Simulation summary

the vanadium aluminum boride V<sub>2</sub>AlB<sub>6</sub> in P6/mmm was studied in r²SCAN, where its formation energy equals -0.51 eV per atom.
Within r²SCAN, intermetallic CoNi<sub>2</sub> in Immm is found to have a shear modulus of 102 GPa and a Young's modulus of 266 GPa.